Formula & Symmetry & Functional & Formation energy from the elements [eV atom⁻¹] \\
\hline
HfAu$_4$Zn & Cmmm & DFT-PBEsol & -0.42 \\
CoNiCu & I4mm & DFT (LDA) & 0.07 \\
IrAlCu2 & P4mm & hybrid DFT (HSE06) & -0.38 \\
Ba$_2$MgO$_2$I$_2$ & I4/mmm & DFT-PBEsol & -2.37 \\